Simulation summary

| Formula | Symmetry | Case | Method | Remark | Result | measured |
|---|---|---|---|---|---|---|
| ordered Cs₀.₅K₀.₅NaTe (101̄0) surface | No. 164 | 4.6 Å slab | AM05 | - | calculated bandgap 1.35 eV | - |
| Zr2MnRh | - | (110) film, about 11 Å thick, with Ni for the outermost Mn | r2SCAN | - | workfunction 3.91 eV | - |
| ScTi2Ru3 | P4/mmm | Pt substituting for Ru (next to 6 Ru and 8 Ti), 1 in 12 | PBEsol | - | DOS near EF (about ±0.4 eV) 0.323 states/eV per atom | - |
| Sr₃IrO₆ | No. 14 | neutral vacancy on the O sublattice (site 3 of 3), 40-atom supercell | HSE06 | not the ground state | calculated occupied-unoccupied gap 0.344 eV; M_tot per cell 10 μ_B; highest spin moment of any atom 1.474 μ_B | - |
| WRh | - | slab cut parallel to the (110) plane, roughly 8 Å in thickness, a {100} face of the cubic parent, outermost rhodium substituted with iridium | rMGGAC | - | workfunction 4.78 eV | - |
| MgScRhPt | No. 111 | - | r2SCAN | - | DOS near EF (about ±0.4 eV) 0.344 states/eV per atom | - |
| Chevrel-phase Mo₃Se₄ | - | Te-on-Se substitution (3-fold site), 3.12% Te doping | HSE06 | doubtful: the result may have an error that comes from the set-up or the analysis | calculated largest eigenvalue gap in the neighborhood of the Fermi level 0.220 eV | undoped Mo3Se4 (Chevrel phase, R-3): band gap = 0 eV (a metal, no gap) |
| Pd₃Te₂ (110) surface | No. 63 | 7.4 Å slab | r2SCAN | - | surface energy per unit area 0.65 J m⁻² | - |
| Al₆P₅As | No. 21 | Cd-on-Al substitution (next to 1 As and 3 P), site fraction 1/24 | HSE06 | doubtful: it includes the strain energy of another functional's geometry | substitution energy 2.53 eV | - |
| Ca2LaBiO6 | R-3 | (11-20) surface, 9.0 Å film | PBEsol | - | calculated bandgap 1.47 eV | - |
| Co₂AgAl (112̄0) surface | No. 187 | 6.7 Å slab | r2SCAN | - | surface energy per unit area 1.47 J m⁻² | - |
| ordered Ta₁.₅Nb₀.₅WRu | No. 25 | neutral Ru-on-W antisite, 32-atom supercell | r2SCAN | doubtful: the average over energy may be far from the value at the Fermi level itself, and can even change the other way | DOS near EF (about ±0.4 eV) 0.514 states/eV per atom | - |
| VIr₈ | No. 139 | - | HSEsol | - | calculated bandgap 0.00 eV | - |
| TiW (010) surface | No. 67 | 9.1 Å slab | PBEsol | - | surface energy per unit area 2.64 J m⁻² | - |
| Li₂UBr₆ | No. 12 | - | r2SCAN+SOC | - | highest spin moment of any atom 1.995 μ_B; maximum on-site orbital magnetic moment (absolute value) 1.057 μ_B | - |
| TaRh₂ | No. 63 | - | PET-MAD-S 1.6 (machine-learned potential) | - | atomic volume 15.0 Å^3/atom | - |
| PdSnSe₂ | - | slab cut parallel to the (112̄0) plane, thickness t ≈ 8 Å (ordered-cell indices), Pb substitution at the outermost Sn sites | r2SCAN | - | workfunction 4.27 eV | - |
| InSn₃ | No. 139 | - | PET-MAD-S 1.6 (machine-learned potential) | doubtful: it relaxed to a cell whose proportions differ from the given one's by over 8% | E_form 0.17 eV/atom | - |
| Ca₂ZnNAs | No. 123 | Si-on-As substitution, site fraction 1/6 | r2SCAN | - | lattice parameter along the a axis 4.908 Å; c lattice constant 3.857 Å; mean dopant–neighbour distance over the 12 closest atoms 3.248 Å; change in cell volume per atom 0.550 % | - |
| rock-salt gallium(III) nitride | No. 225 | Na-on-Ga substitution, site fraction 1/27 | r2SCAN | - | substitution energy 2.25 eV | - |
| Mg₃RuRh₂Sn₃ | No. 189 | neutral Sn-on-Mg antisite, 27-atom supercell | BEEF-vdW | - | DOS near EF (about ±0.4 eV) 0.461 states/eV per atom | - |
| Fe₄PdNi₇ | No. 2 | neutral vacancy on the Fe sublattice (next to 3 Fe and 9 Ni), relative to the pure elements, supercell of 24 atoms | HSE06 | doubtful: it includes the strain energy of another functional's geometry | E_form 1.34 eV | - |
| CoV | No. 221 | - | N12 | - | DOS near EF (about ±0.2 eV) 1.133 states/eV per atom; average electron speed at the Fermi level 2.580 10⁵ m/s; spin polarization near the Fermi level 62.79 %; highest spin moment of any atom 1.170 μ_B | - |
| ScPd | Pm-3m | Ag substituting for Pd, 3.12% Ag | r2SCAN | - | lattice parameter along the a axis 3.297 Å; mean dopant–neighbour distance over the 8 closest atoms 2.894 Å; change in cell volume per atom 0.436 % | - |
| BaAuZn2Ga | I4mm | Ca substituting for Ba, 1 in 5 | r2SCAN | - | substitution energy 0.16 eV | - |
| V5Au | Cmmm | Ag substituting for Au, 1 in 4 | LDA | - | DOS near EF (about ±0.4 eV) 1.058 states/eV per atom | - |
| ScZr₈ (001) surface | No. 139 | 6.6 Å slab | r2SCAN | - | DOS near EF (about ±0.2 eV) 1.870 states/eV per atom | - |
| Ag2HgO4 | I41/a | neutral Ag vacancy, 28-atom cell | r2SCAN | - | average outward breathing displacement of the defect's nearest neighbours 0.143 Å; maximum atomic displacement in the host lattice 0.235 Å | - |
| IrTe5 | C2/m | (010) surface, 10.2 Å film | LDA | doubtful: it includes the strain energy of another functional's geometry | surface energy per unit area 0.73 J m⁻² | - |
| ordered Ga₀.₄Al₀.₆P | No. 8 | - | MN15-L | - | median photon energy of the optical transitions 5.407 eV | - |
| TiPd3Zn2 | P4/mmm | (101) surface, 11.0 Å film | PBEsol+DMFT | - | largest lasting magnetic moment of any d shell in the paramagnetic regime 0.559 μ_B; maximum equal-time d-shell moment 1.720 μ_B; quasiparticle mass enhancement 1/Z 1.316 | - |
| NaMg2AlSe4 | I-42m | - | PBEsol | - | C33 34.76 GPa; C44 20.56 GPa; Hill-averaged Poisson ratio 0.366; polycrystalline P-wave velocity 4.038 km s⁻¹; shear sound speed (polycrystalline) 1.858 km s⁻¹; Debye temperature derived from elastic moduli 210.1 K | - |